Calculated properties

crystal	system	theory	remark	result
gaseous GeH2Br	name: bromogermyl radical	B2GP-PLYP-D3(BJ)//ωB97X-D3(BJ)	not checked against measurements	ionization energy without geometry relaxation 8.74 eV; adiabatic ionization energy 7.81 eV; vertical EA 1.54 eV; adiabatic electron affinity Eea 2.34 eV; vertical detachment energy of the anion 2.95 eV
SiF₃CH₃* → CH₃* + SiF₃* on Si-terminated NiSi₂(111)	-	harmonic transition-state theory on rev-vdW-DF2	this method missed its lab check on barriers	log10 of the forward rate constant in s⁻¹ at 200 °C -6.9; log10 of the forward rate constant in s⁻¹ at 300 °C -3.7; log10 of the forward rate constant in s⁻¹ at 400 °C -1.4; 300 °C reverse rate constant per site at unit coverages, log10(k/s⁻¹) -7.5; log10 of the reactive uptake coefficient per gas-surface collision at T = 300 °C -17.1